## an extra Bi atom in hydrogenated amorphous silicon nitride (SiN:H) with 20% H, charge -1, Fermi level at mid-gap, mean over cells' lowest sites
HSE06 on r2SCAN geometries results
remark: not checked against measurements; the glass is a bond-switching model; the guest binds to a flaw of the glass in some cells
dissolution energy with respect to a free Bi atom: 0.14 eV

## orthorhombic magnesium zinc oxide (MgZnO2) [Pmc21, #26], tungsten atom occupying a zinc lattice site (WZn), an ordered alloy
r2SCAN with HSE06 band edges results
remark: a further charge may be stable
most positive thermodynamically stable charge state: 4 e
lowest stable net charge: 0.00 e

## Pca2₁ ZrO2 with 6.25% Lu on cation sites, compensated by vacancies on 1.56% of O sites, (111) film at +2% biaxial strain, one quasi-random Zr30Lu2O63 cell, uniform polarization reversal through the tetragonal structure
HSE06 on r2SCAN+rVV10 geometries results
remark: not checked against measurements; the tetragonal structure is distorted
ferroelectric switching barrier: 21.9 meV per formula unit

## polar orthorhombic (Pca21) HfO2 with Tm on 6.25% of the cation sites and compensating vacancies on 1.56% of the O sites, stress-free, one quasi-random Hf30Tm2O63 cell, single domain, axis 1 the long one and 3 along the polarization as counted from fluorite
r2SCAN+rVV10 results
frozen-ion piezoelectric stress coefficient e33: 0.58 C m⁻²
ion-relaxation contribution to e33: -1.89 C m⁻²
frozen-ion elastic constant C33: 445 GPa